DFT results

Within PBEsol, Mg2Hg4SSe5 in #156 (biaxially strained by -3% in the (0001) plane) is found to have an energy relative to the unstrained cell of 12.79 meV/atom and a mean in-plane stress, positive in tension of -2.472 GPa.
Within CHGNet 0.3.0 (machine-learned potential), a sheet of ordered Sb2S0.5Se0.5Te2 (uniaxial strain of +2% parallel to the shortest primitive vector) is found to have an energy relative to the unstrained cell of 0.407 meV/atom and a uniaxial stress, positive in tension of 0.203 N/m.
Within PBEsol, Ta5Nb2 in #139 (biaxially strained by -3% in the (001) plane) is found to have an energy relative to the unstrained cell of 29.17 meV/atom and a mean in-plane stress, positive in tension of -8.740 GPa.
Cd3Zn3Se5Te in #156 (+1.6% biaxial strain in (0001), no Poisson relaxation) was studied in PET-MAD-S 1.6 (machine-learned potential), where its energy relative to the unstrained cell equals 4.735 meV/atom and its mean in-plane stress, positive in tension equals 1.717 GPa.
Within PBEsol, Zn4P6N12S in #217 (uniaxially strained by -3% along [111]) is found to have an energy relative to the unstrained cell of 8.219 meV/atom and a uniaxial stress, positive in tension of -6.981 GPa.
Within PET-OMat-S (machine-learned potential), Ag3TeSe4 in #65 (uniaxial ε_[001] = +1%, ε⊥ = 0) (remark: doubtful: the cells may differ in a second way, such as a distortion that only some of them made, so their differences needn't come from the stated change) is found to have an energy relative to the unstrained cell of -4.783 meV/atom and a uniaxial stress, positive in tension of 0.628 GPa.
Within r2SCAN, antiperovskite Ti3AlN (biaxially strained by -1.5% in the (111) plane) is found to have an energy relative to the unstrained cell of 3.779 meV/atom and a mean in-plane stress, positive in tension of -2.880 GPa.
Within MACE-MPA-0 (machine-learned potential), ordered Hf0.5Ti2.5Sn2 in #83 (biaxially strained by +0.75% in the (001) plane) is found to have an energy relative to the unstrained cell of 0.917 meV/atom and a mean in-plane stress, positive in tension of 0.971 GPa.
Within PET-OMat-S (machine-learned potential), Ba2IrPtIn4 in #38 (uniaxially strained by +1% along [010]) is found to have an energy relative to the unstrained cell of 0.204 meV/atom and a uniaxial stress, positive in tension of 0.294 GPa.
Within PET-MAD-S 1.6 (machine-learned potential), Cr6Al2GaB6 in #12 (biaxially strained by +2% in the (100) plane) is found to have an energy relative to the unstrained cell of 10.78 meV/atom and a mean in-plane stress, positive in tension of 8.919 GPa.
BaPdS2 in Cmcm (-3% biaxial strain in the (001) plane) was studied in SevenNet-0 (machine-learned potential), where its energy relative to the unstrained cell equals 11.88 meV/atom and its mean in-plane stress, positive in tension equals -2.625 GPa.
Within PET-MAD-S 1.6 (machine-learned potential), VPd7 in #139 (+3% biaxial strain in (110), no Poisson relaxation) is found to have an energy relative to the unstrained cell of 29.70 meV/atom and a mean in-plane stress, positive in tension of 9.995 GPa.